hexagonal tungsten mononitride (P-6m2, #187), point defect C_N, substitution level 1/18 by PBEsol -> density of states within about 0.4 eV of the Fermi level 0.483 states/eV per atom
ThMn12-type Be12Ti, neutral point defect V_Ti, 52-atom supercell by PBE -> density of states within about 0.4 eV of the Fermi level 0.207 states/eV per atom
Nb4CP3 (P3m1, #156) by LDA -> density of states within about 0.4 eV of the Fermi level 0.452 states/eV per atom
MoVS4 (P-6m2), Bi substituting for V, 1 in 4 by WC -> density of states within about 0.4 eV of the Fermi level 0.354 states/eV per atom, net spin moment of the cell 0.006 μB, largest spin moment on one atom 0.001 μB
TiNbCo4 (F-43m) by PBEsol -> density of states within about 0.4 eV of the Fermi level 1.447 states/eV per atom, spin polarisation near the Fermi level -7.44 %, largest spin moment on one atom 0.313 μB
LaFe4P12 (Im-3, #204), neutral point defect V_Fe, 34-atom supercell by LDA (remark: doubtful: the average over energy may be far from the value at the Fermi level itself, and can even change the other way) -> density of states within about 0.4 eV of the Fermi level 0.241 states/eV per atom
Hf4WC5 (R-3m, #166), point defect Zr_Hf (site 1 of 2), substitution level 1/12 by r2SCAN -> density of states within about 0.4 eV of the Fermi level 0.166 states/eV per atom
face-centered cubic zirconium, neutral point defect O_i, 27-atom supercell by PBE -> density of states within about 0.4 eV of the Fermi level 1.294 states/eV per atom